Calculated properties

According to DFT-r2SCAN, tetragonal FeAl3 [P4_2/mnm] (temp. 600 K) has a median mean free path (MFP) of heat-conducting phonons of 21 nm, a median v_g (heat carriers) of 4.4 km/s and a median lifetime of heat-carrying phonons of 4.1 ps.

At the DFT-r2SCAN level, spinel ZnCo2S4 (temp. 300 K) shows a median mean free path (MFP) of heat-conducting phonons of 180 nm, a median v_g (heat carriers) of 3.4 km/s and a median lifetime of heat-carrying phonons of 43 ps.